TS2 of Ge–Si bond oxidation by H2O2(aq), Ge(OH)F2–SiH3 model cluster of SiGe, 3 further explicit waters, etchant at 1 mol/L, multistep oxidation; at this point: H transfer by ωB97M-V/SMD//B3LYP-D4 => intrinsic atomic orbital charge on the central Ge 0.97 e, intrinsic atomic orbital charge on the leaving Si 1.02 e